DFT (PBEsol) run on ordered Ge0.5Si0.5O2 (P-421m), neutral O-site vacancy (V_O) (next to 1 Ge and 2 Si), 24-atom supercell, elemental reference states finished: formation energy E_f = 5.11 eV
DFT (PBE) run on Sc2TiSiO7 (Cm), neutral O vacancy (site 3 of 5), 33-atom cell, from the pure elements finished: formation energy E_f = 5.42 eV
DFT (PBEsol) run on Ru2BaP2 (I4/mmm), neutral Ru-site vacancy (V_Ru), 25-atom supercell, elemental reference states finished: formation energy E_f = 2.27 eV
DFT (PBE) run on Ga3Hf5 (P63/mcm), neutral Hf-site vacancy (V_Hf) (8-fold site), supercell of 32 atoms, under gallium-rich conditions (remark: doubtful: it includes the strain energy of another functional's geometry) finished: formation energy E_f = 1.61 eV